| Formula | Space group | Method | Result |
|---|---|---|---|
| InAl2GaN2Sb2 | Pm | DFT-PBEsol | density of states within about 0.2 eV of the Fermi level 0.184 states/eV per atom; shear modulus (Hill average) 31.43 GPa; Young's modulus (Hill average) 83.66 GPa; Poisson's ratio (Hill average) 0.331; longitudinal speed of sound in a polycrystal 4.781 km/s; transverse speed of sound in a polycrystal 2.403 km/s |
| Cd2 Hf3 Ru1 | P4/mmm, No. 123 | r2SCAN-L | density of states within about 0.2 eV of the Fermi level 0.687 states/eV per atom |
| tetragonal CsO$_{2}$ | - | DFT-r2SCAN | density of states within about 0.2 eV of the Fermi level 2.295 states/eV per atom; mean Fermi velocity 0.940 10⁵ m/s; Drude plasma energy (mean over directions) 1.769 eV; Drude plasma energy (in the basal plane) 1.352 eV; Drude plasma energy (along c) 2.393 eV; resistivity times mean free path, ρλ (mean over directions) 14.49 10⁻¹⁶ Ω m² |
| Cu2 S1 Te1 | R3m, No. 160 | DFT-HSE06 | density of states within about 0.2 eV of the Fermi level 0.576 states/eV per atom |
| CuMg3Zn2 | Amm2 | DFT-PBEsol | density of states within about 0.2 eV of the Fermi level 0.314 states/eV per atom |
| Ag1 Cd1 Y2 | P4/mmm, No. 123 | DFT (LDA) | density of states within about 0.2 eV of the Fermi level 1.020 states/eV per atom; mean Fermi velocity 2.727 10⁵ m/s |
| Au1 Hf1 Zr4 | P4/mmm, No. 123 | LDA (VWN) | density of states within about 0.2 eV of the Fermi level 1.136 states/eV per atom |
| Al1 B4 Mo1 | P6/mmm, No. 191 | rev-vdW-DF2 | density of states within about 0.2 eV of the Fermi level 0.376 states/eV per atom |